First-principles data

GdCo2Ni2B [Cmm2], (010) surface by r2SCAN -> surface energy 2.08 J/m2
cubic SrSnO3(110) surface by r²SCAN+rVV10 -> surface energy 1.60 J/m2
Sr3Ge2O7(10-1) surface [P21/m, monoclinic] by r²SCAN+rVV10 (remark: perhaps lowered by a distortion) -> surface energy 0.66 J/m2
chalcopyrite AgGaSe2(211) surface by r²SCAN+rVV10 -> surface energy 0.59 J/m2